Within DFT-r2SCAN, Ge2TeS2 (Cc) is found to have a r2SCAN-calculated ε_inf of 6.39. GaSiTe3 (P-31m) was studied in DFT-r2SCAN, where its r2SCAN-calculated ε_inf equals 13.26.